A Hf atom (bonded to 6 O at 2.05 to 2.39 Å; 2.0 Å from the defect's centre; 6.3 Å into the monoclinic HfO2 from the other interface) at an O vacancy (charge 0; 5.9 Å into the monoclinic HfO2 from the interface) in a stack of monoclinic HfO2(001)/amorphous SiO2 stack was studied in r²SCAN ΔSCF on HSE06 geometries (remark: atoms' shifts narrowly missed their lab check; one small model of the interface; the frozen core made Hf's shifts 21% too large in test molecules), where its ΔE_B(Hf 4f) relative to the same atom in the defect-free system equals -0.49 eV. Within r²SCAN ΔSCF, the complex formed by a Hf vacancy defect and a Li interstitial in m-HfO2 (charge -1, atom: Hf with 6 O at 2.04 to 2.21 Å, 3.7 Å from the defect) (remark: such values missed their lab check, which had only other elements; the frozen core may make Hf's shifts 10 to 20% too large) is found to have a Hf 4f XPS chemical shift relative to the defect-free host of -0.08 eV, an initial-state contribution to the Hf 4f core-level shift relative to the perfect crystal of -0.09 eV and a ΔE_B(Hf 4f) due to final-state effects (vs. the pristine host) of 0.01 eV.